Simulation summary

Within DFT (PBEsol), CeNaSe2 [R-3m, rhombohedral] is found to have a lattice parameter along the a axis of 4.234 angstrom, a c of 20.58 angstrom, a mass per unit volume of 5.004 g/cm³, a mean distance to the closest neighbouring atom of 2.961 angstrom and a min. internuclear distance of 2.934 angstrom. Measurements on CeNaSe2 (R-3m) find a = 4.303, c = 20.76 Å (NaFeO2 type).
Within SevenNet-0 (machine-learned potential), ReNaF6 [Fm-3m, cubic] is found to have a heat of formation of -2.35 eV atom⁻¹.
A neutral Sb monovacancy in ZnK2Cs2Sb2 [R-3m, rhombohedral] (28-atom cell) was studied in vdW-DF-C09 (remark: doubtful: the moment doesn't fit the electron count, so bands are partly filled on this k-mesh), where its total spin magnetic moment of the cell equals 0.750 μ_B and its largest on-site spin moment equals 0.178 μ_B.
Within PBEsol+DMFT, Ga2Cr2SeS5 [Cm, monoclinic] is found to have a computed energy band gap of 1.31 eV.
A neutral La monovacancy in Pt2LaSrP2 [P6_3/mmc, hexagonal] (36-atom cell) was studied in hybrid DFT (HSE06), where its mean density of states in a window of roughly ±0.4 eV centred on E_F equals 0.267 states/eV per atom.
Pd8Fe(110) surface [I4/mmm, tetragonal] (11.6 Å film) was studied in BEEF-vdW (remark: doubtful: it includes the strain energy of another functional's geometry), where its surface energy per unit area equals 1.43 J/m².
Within WC, BiOsSe(010) surface [P2_1/c, monoclinic] (6.4 Å film) is found to have an electron affinity of 4.41 eV.
SrSn2Te3 [Immm] was studied in r2SCAN+SOC (remark: doubtful: it includes the strain energy of another functional's geometry), where its heat of formation equals -0.81 eV atom⁻¹.
RhSc6As2(10-10) surface [P-62m, hexagonal] (6.3 Å film) was studied in r2SCAN+SOC (remark: doubtful: it includes the strain energy of another functional's geometry), where its surface energy per unit area equals 0.98 J/m².
Within DFT (PBEsol), Mo incorporated on the Ca sublattice in Ca2SnO4 (dicalcium stannate) [Pbam, orthorhombic] (1 in 8) (remark: doubtful: the moment doesn't fit the electron count, so bands are partly filled on this k-mesh) is found to have a total spin magnetic moment of the cell of 2.664 μ_B and a largest on-site spin moment of 1.625 μ_B.
Pb substituting for Fe in Co2FeSi [Fm-3m] (1 in 8) was studied in DFT (r2SCAN), where its lattice parameter along the a axis equals 5.663 angstrom, its average nearest-neighbor distance at the 8-coordinate dopant site equals 2.551 angstrom and its change in average atomic volume equals 3.539 %.
Within DFT (r2SCAN), RhZnBi4 [P4/mmm] is found to have a V/N of 26.6 Å³/atom.